First-principles data

We ran scalar-relativistic r2SCAN on an isolated pair of neutral B and Xe atoms (lowest electronic state found, positive if the Xe end is positive) and found that its electric dipole moment μ(r = 2.8 Å) is 1.58 D and its electric dipole moment μ(r = 3 Å) is 1.14 D.

We ran r2SCAN+rVV10//rev-vdW-DF2 on the reaction TiBr4* → TiBr3* + Br* on Si-terminated C54-TiSi2(111) precovered with 17.6 Ti per nm² (1.36 nm² cell) (remark: the same calculation in rev-vdW-DF2 missed its lab check on clean surfaces' barriers; may include the slab's own magnetism) and found that its E$_{TS}$ relative to the gas-phase reactant is -6.13 eV.

When tetragonal ZrO$_{2}$ in P42/nmc with Al at 6.25% of the cation sites, compensating O vacancies at 1.56% and non-compensating O vacancies at 3.12% of the O sites (stress-free, one quasi-random Zr30Al2O61 cell) is calculated with r2SCAN+rVV10 (remark: this method missed its lab check), the relative energy with respect to the ferroelectric Pca2_1 phase is 11.8 meV per formula unit.

We ran a collision-limit estimate on PBE0-D3(BJ) on the gas-phase reaction SeMe(NEt2) → SeMe + NEt2 (remark: not checked against measurements) and found that its log10 of the upper limit to the high-pressure-limit rate constant (s⁻¹) at 200 °C is -1.8, its log10 of the upper limit to the high-pressure-limit rate constant (s⁻¹) at 300 °C is 1.9 and its log10 of the upper limit to the high-pressure-limit rate constant (s⁻¹) at 400 °C is 4.4.

We ran HSE06 (relaxed in HSE06) on interstitial H in amorphous In2O3 (mean over sites, Fermi level at the conduction band minimum, against ½H2) (remark: a learned potential made the glass; not checked against measurements; some of its traps are shallow in r2SCAN, and may ionise in a larger cell) and found that its formation energy of the defect in the -1 charge state is 0.79 eV.

We ran RPBE//rev-vdW-DF2 on WBr$_{2}$* → WBr* + Br* on W(110) and found that its activation energy from the adsorbed reactant is 0.55 eV.

We ran PBEsol ΔSCF on r2SCAN+rVV10 geometries on a surface N atom (bonded to 3 Si, and to Hf of the adsorbate; 1.5 Å below the adsorbate-free surface's top heavy atom) beside intact adsorbed HfCl4 on amorphous Si3N4 with 4.3 NH2 and 4.3 NH per nm² (coverage 0.86 per nm²) (remark: its lab check passed, but had no case like this; one small patch, and a learned potential made the glass; the surface is metastable, as it has a lower form) and found that its N 1s binding energy (referenced to the vacuum level of the adsorbate-free surface, calibrated to one measured line) is 402.10 eV and its N 1s core-level shift with respect to the substrate line is 0.93 eV.

We ran r2SCAN+rVV10 on planar-constrained hexagonal h-AlN doped with Zr on 12.5% of cation sites and charge-balanced by 4.17% cation vacancies (stress-free, one quasi-random Al40Zr6N48 cell) and found that its average QTAIM atomic charge of Al is 2.52 e, its average QTAIM atomic charge of Zr is 2.32 e and its average QTAIM atomic charge of N is -2.39 e.

When Sc-doped wurtzite AlN with Sc on 41.7% of cation sites ((0001) film at -1% biaxial strain, one quasi-random Al28Sc20N48 cell) is calculated with r2SCAN (remark: not checked against measurements), the c-axis longitudinal acoustic velocity with piezoelectric stiffening is 8.54 km s⁻¹.

We ran LAK on r2SCAN geometries on a Ga atom (neighbours O at 1.82, 1.87, 1.88 and 1.90 Å; nearest metal Zn at 2.99 Å; 2.31 Å from the defect) at an O vacancy (charge +1; the missing O was bonded to 2 In and 2 Ga; nearest metals In at 2.1 Å, Ga at 2.3 Å, In at 2.3 Å, Ga at 2.4 Å and In at 3.0 Å) in amorphous In-Ga-Zn-O (In:Ga:Zn = 3:2:1) (remark: a learned potential made the glass; it may ionize in a larger cell; this form is never the stable one in HSE06) and found that its integrated s spin density within the atom's PAW sphere is 0.004 electrons, its p component of the local spin magnetization in the PAW sphere is 0.001 electrons and its on-site d spin population (PAW sphere) is 0.003 electrons.

When the gas-phase reaction WF3Cl3 → WF2Cl3 + F is calculated with ωB97M-V//PBE0-D3(BJ), the ΔH$_{diss}$(298 K) of the bond is 379.1 kJ/mol, the ΔG$_{r}$ at 298 K and 1 bar is 335 kJ/mol, the ΔG$_{r}$ at 500 K and 1 bar is 305 kJ/mol and the ΔG$_{r}$ at 700 K and 1 bar is 276 kJ/mol.

We ran ωB97M(2)//PBE0-D3(BJ) on the gas-phase reaction SiCl3(OtBu) → SiCl3(OH) + Me2C=CH2 (remark: not checked against measurements) and found that its reaction enthalpy at 298 K is 68.9 kJ/mol.

When interstitial H in loosely packed, low-density amorphous InGaZnO$_{4}$ (5.53 g/cm³) (168-atom sample no. 2) is calculated with r2SCAN + transition-state theory (remark: a learned potential made the glass; not checked against measurements), the proton diffusivity relative to that of the deuteron at 100 °C is 5.9, the proton diffusivity relative to that of the deuteron at 200 °C is 3.1, the proton diffusivity relative to that of the deuteron at 300 °C is 2.2 and the proton diffusivity relative to that of the deuteron at 400 °C is 1.9.

We ran ωB97M-V//ωB97X-D3(BJ) on the gas-phase dissociative electron attachment e⁻ + GeCl3(NiPr2) → GeCl3⁻ + NiPr2 (remark: not checked against measurements) and found that its reaction threshold energy from thermochemistry at 0 K is -0.84 eV.

When monoclinic (P21/c) ZrO2 with Al on 6.25% of the cation sites, Ga on 6.25% of the cation sites and compensating vacancies on 3.12% of the O sites (stress-free, one quasi-random Zr28Al2Ga2O62 cell) is calculated with r2SCAN+rVV10 (remark: not checked against measurements), the min(a$_{pc}$, b$_{pc}$, c$_{pc}$) is 5.108 Å, the median of the three pseudocubic lattice parameters is 5.158 Å and the maximum pseudocubic lattice parameter is 5.300 Å.

We ran B2GP-PLYP-D3(BJ)//ωB97X-D3(BJ) on the dipolar dissociation (DD) channel e⁻ + COCl$_{2}$ → Cl⁻ + [ClCO]⁺ + e⁻ (gas phase) (remark: not checked against measurements) and found that its reaction threshold energy from thermochemistry at 0 K is 7.96 eV.